Simulation summary

Q: What does r2SCAN meta-GGA give for Ca4Zn2As2BiSb [Cm, #8]?
A: The average distance from the Zn site to its 4 nearest neighbors is 2.708 Å.

Task: estimate the r2SCAN meta-GGA result for CaZn2Si2 [I4/mmm, #139] (remark: doubtful).
Answer: average distance from the Zn site to its 4 nearest neighbors 2.505 Å